clean Si(001)-(2×1), reaction H2O(g) → OH* + H* (dissociative adsorption) at neighbouring atoms of two dimers in one row (bare Si and bare Si), 2.36 nm² slab cell; transition-state theory on rev-vdW-DF2//r2SCAN+rVV10 (remark: r2SCAN+rVV10 missed its lab check on barriers; the path was followed in a higher electronic state); log10 of the gas-surface reaction rate in s⁻¹ per free site at a reactant gas pressure of 1 Torr and 800 °C: 4.6; log10 of the gas-surface reaction rate in s⁻¹ per free site at a reactant gas pressure of 1 Torr and 1000 °C: 4.3; log₁₀ of the first-order rate constant for reaction from the adsorbed state, in s⁻¹, at 400 °C: 11.4; log₁₀ of the first-order rate constant for reaction from the adsorbed state, in s⁻¹, at 600 °C: 11.6; log₁₀ of the first-order rate constant for reaction from the adsorbed state, in s⁻¹, at 800 °C: 11.8; log₁₀ of the first-order rate constant for reaction from the adsorbed state, in s⁻¹, at 1000 °C: 11.9
α-cristobalite SiO2(101) with 4.9 single silanols per nm², etch step (*CH2)(*O)2SiF + CH3F(g) → (*O)2SiF2 + *CH2(CH3) (CH3F breaking the Si-C back bond; CH2 in place of one of the site's O neighbours), 1.63 nm² cell; transition-state theory on HSE06-D3(BJ)//r2SCAN+rVV10 (remark: r2SCAN+rVV10 missed its lab check on barriers); log10 of the rate of passing over the activation barrier in s⁻¹ per available site, gas reactant at 1 Torr, 25 °C: -51.0; log10 of the rate of passing over the activation barrier in s⁻¹ per available site, gas reactant at 1 Torr, 250 °C: -28.2; log10 of the rate of passing over the activation barrier in s⁻¹ per available site, gas reactant at 1 Torr, 600 °C: -15.8; log10 of the first-order rate constant in s⁻¹ for reaction of the adsorbed reactant at 25 °C: -46.0; log10 of the first-order rate constant in s⁻¹ for reaction of the adsorbed reactant at 250 °C: -21.3; log10 of the first-order rate constant in s⁻¹ for reaction of the adsorbed reactant at 600 °C: -8.1